First-principles data

compound & space group & functional & result \\
\hline
Cs2SnO3 & Cmcm & r2SCAN+rVV10 & volume 20.9 Å³ per atom \\
tetragonal RbCu2As4 & I4/mmm & r2SCAN+rVV10 & density 5.44 g/cm³; cohesive energy 3.24 eV/atom; states at Fermi level 0.18 per eV per atom \\